Calculated properties

Task: estimate the r²SCAN result for TaCoIr2 (space group P4/mmm).
Answer: Bader partial charge averaged over Ta sites 1.67 e, Bader partial charge averaged over Co sites 0.16 e and Bader partial charge averaged over Ir sites -0.91 e

Q: What does r²SCAN give for Ca2YTaO6 (space group Pc)?
A: The elastic shear modulus is 68.5 GPa, the Young's modulus (Y) is 175 GPa, the Poisson's coefficient ν is 0.28, the calculated density is 5.68 g/cm³, the B is 128 GPa and the universal elastic anisotropy index is 0.18.

Task: estimate the r²SCAN result for the Pd-Pt-Sn compound Pd2PtSn4 (space group C2/m).
Answer: Vzz(Pd) -4.54 ×10²¹ V/m², asymmetry parameter η of the Pd EFG tensor 0.78, abs(CQ) for Pd 72.5 MHz and highest Pd NQR frequency 19.9 MHz

Q: What does r²SCAN give for yttrium scandium magnesium oxide (Y2ScMgO) (space group P4/mmm)?
A: The Vzz(Mg) is -0.19 ×10²¹ V/m², the asymmetry parameter η of the Mg EFG tensor is 0.00, the abs(CQ) for Mg is 0.915 MHz, the highest Mg NQR frequency is 0.274 MHz, the Vzz(O) is -0.53 ×10²¹ V/m² and the asymmetry parameter η of the O EFG tensor is 0.00.

Task: estimate the r²SCAN result for Sr2ZnMnO2S2 (space group P3m1).
Answer: hole eff. mass (ab plane) 5.1 m₀

Q: What does r2SCAN+U+rVV10 give for cesium sodium titanium bromide (CsNa2TiBr6) (space group P1)?
A: The E_form is -1.66 eV atom⁻¹.

Task: estimate the r²SCAN result for the Y-Mo-Ga compound YMo2Ga2 (space group I4/mmm).
Answer: unscreened Drude ħω_p 4.50 eV, lowest of the three principal unscreened plasma energies 3.02 eV, ħω of the lowest plasmon 16.99 eV, solar-weighted absorptance of an optically thick sample 42 %, visible light transmittance of a 10 nm film 14 % and width of the energy range where the principal components of Re ε differ in sign 0.00 eV

Q: What does r2SCAN+rVV10 give for Ca3Ir (space group Cmcm)?
A: The ε2^inter(0.5 eV) is 26, the ε2^inter(0.75 eV) is 25, the ε2^inter(1 eV) is 25, the ε2^inter(1.25 eV) is 25, the ε2^inter(1.5 eV) is 16 and the ε2^inter(2 eV) is 14.

Q: What does r2SCAN+rVV10 give for YSnBi2 (space group P4/mmm)?
A: The DOS at the Fermi level is 0.49 per eV per atom.

Q: What does HSE06 give for C13H17BrN2O (space group P21)?
A: The calculated energy band gap is 4.78 eV.

Task: estimate the r²SCAN result for zirconium copper sulfide (Zr3CuS) (space group Cmcm).
Answer: reflectivity at 450 nm 46 %, reflectivity at 550 nm 52 %, reflectivity at 633 nm 53 % and reflectivity at 650 nm 54 %

Q: What does r²SCAN give for the Ba-Mg-Ga compound Ba2MgGa7 (space group P-4m2)?
A: The Vzz(Ba) is 4.98 ×10²¹ V/m², the asymmetry parameter η of the Ba EFG tensor is 0.74, the abs(CQ) for Ba is 28.4 MHz, the highest Ba NQR frequency is 15.4 MHz, the Vzz(Mg) is -1.40 ×10²¹ V/m² and the asymmetry parameter η of the Mg EFG tensor is 0.00.

Q: What does r²SCAN give for La3(BO3)S3 (space group P-1)?
A: The second-order elastic constant C45 is 3.0 GPa, the second-order elastic constant C46 is 1.2 GPa and the second-order elastic constant C56 is -2.9 GPa.

Q: What does r²SCAN give for the Ir-Al compound Ir7Al (space group Fm-3m)?
A: The ε2^inter(0.5 eV) is 111, the ε2^inter(0.75 eV) is 80, the ε2^inter(1 eV) is 46, the ε2^inter(1.25 eV) is 44, the ε2^inter(1.5 eV) is 36 and the ε2^inter(2 eV) is 31.

Task: estimate the r²SCAN result for calcium aluminum germanide (CaAlGe) (space group P-6m2).
Answer: aluminum 3p occupation number per atom 2.5, centroid of the occupied Al 3p PDOS (EF = 0) -3.59 eV, germanium 4s occupation number per atom 1.3, centroid of the occupied Ge 4s PDOS (EF = 0) -9.59 eV, germanium 4p occupation number per atom 3.6 and centroid of the occupied Ge 4p PDOS (EF = 0) -3.25 eV

Q: What does r²SCAN give for La2ScZn3Ga4 (space group P-4m2)?
A: The reflectivity at 450 nm is 55 %, the reflectivity at 550 nm is 57 %, the reflectivity at 633 nm is 61 % and the reflectivity at 650 nm is 61 %.

Q: What does HSE06 give for strontium yttrium oxide (Sr3Y2O6) (space group I4/mmm)?
A: The calculated minimum direct band gap is 4.39 eV and the calculated band gap including spin-orbit coupling is 4.08 eV.

Q: What does r²SCAN give for BiGa2S4 (space group P4/nnc)?
A: The Vzz(Bi) is -99.9 ×10²¹ V/m², the asymmetry parameter η of the Bi EFG tensor is 0.00, the abs(CQ) for Bi is 1019 MHz, the highest Bi NQR frequency is 170 MHz, the Vzz(S) is -6.28 ×10²¹ V/m² and the asymmetry parameter η of the S EFG tensor is 0.43.

Q: What does r²SCAN give for calcium iridium platinum germanide (CaIrPtGe2) (space group P4/nmm)?
A: The ρλ along the worst axis is 37.9 ×10⁻¹⁶ Ω m².

Task: estimate the r²SCAN result for the V-Mn-Ru-Ga compound VMnRuGa (space group F-43m).
Answer: vanadium 3d occupation number per atom 3.8, centroid of the occupied V 3d PDOS (EF = 0) -2.39 eV, manganese 3d occupation number per atom 5.7, centroid of the occupied Mn 3d PDOS (EF = 0) -2.84 eV, ruthenium 4d occupation number per atom 7.4 and centroid of the occupied Ru 4d PDOS (EF = 0) -3.14 eV

Task: estimate the r²SCAN result for Rb3Y3PtO8 (space group R-3m).
Answer: average volume per atom 17.2 A^3/atom

Task: estimate the r²SCAN result for Ca2Pt4Ge3Si (space group P-4m2).
Answer: DOS at the Fermi level 0.41 per eV per atom

Task: estimate the r²SCAN result for Fr2ZnFe(CN)6 (space group Fm-3m).
Answer: electron DOS mass mde 10 m₀, effective density of states for electrons at T = 300 K 8.1e+20 cm^-3, energy separation between the two lowest conduction bands 0.00 eV, mh* 3.5 m₀, density-of-states mass md* for holes 13 m₀ and valence-band effective DOS at 300 K 1.2e+21 cm^-3

Q: What does r²SCAN give for NbRhIrCu (space group F-43m)?
A: The L* value is 79, the CIELAB a* (+ red, − green) is 2, the b* value is -6 and the metric chroma C*ab is 6.